Simulation summary

Within GGA-PBEsol, InGaN2 (P3m1) (+2% biaxial strain in the (0001) plane, other dimensions held) (remark: without LO-TO splitting) is found to have a highest optical phonon frequency at Γ of 615 cm⁻¹.